{"compound": "VIrSi", "space_group": "F-43m", "method": "DFT-PBEsol", "incompressibility [GPa]": 218}
{"compound": "NiCuSe2S2", "space_group": "P2/m", "system": "+1.5% axial strain in the [001] direction", "method": "optB88-vdW", "density of states within about 0.2 eV of the Fermi energy [states/eV per atom]": 0.544}
{"compound": "ordered AlP0.25As0.75", "space_group": "I-42m", "method": "GFN1-xTB (tight binding)", "incompressibility [GPa]": 68}
{"compound": "Hf2NbTiO8", "space_group": "P-42m", "system": "-1.5% biaxial strain parallel to (001)", "method": "DFT-PBEsol", "remark": "doubtful", "density of states within about 0.4 eV of the Fermi energy [states/eV per atom]": 0.379}